First-principles data

formula & space group & theory & result \\
\hline
tetragonal MnCoPd$_6$ & P4/mmm & DFT-r2SCAN & μ_Mn 4.15 μB; μ_Co 2.34 μB \\
tetragonal NpCr$_2$Si$_2$C & P4/mmm & DFT-r2SCAN & μ_Np 3.34 μB; μ_Cr 1.57 μB; μ_Si -0.10 μB; μ_C -0.23 μB \\
Ti6Mn5Rh & Immm & DFT-r2SCAN & μ_Rh 0.09 μB \\
hexagonal Laves phase HfFe$_2$ & - & DFT-r2SCAN & μ_Hf -0.59 μB \\